Simulation summary

At the HSE level, the (100) surface of In2Al3P2As3 (space group C2) (9.1 Å film) shows a mean distance to the nearest neighbour of 2.460 Å, a distance between the film's outermost nuclei of 8.666 Å and a shortest distance between two atoms of 2.342 Å.

At the HSE level, the (100) surface of YAgSnTe3 (space group P21/m) (slab thickness = 8.5 Å) shows a mean distance to the nearest neighbour of 2.895 Å, a distance between the film's outermost nuclei of 8.831 Å and a shortest distance between two atoms of 2.801 Å.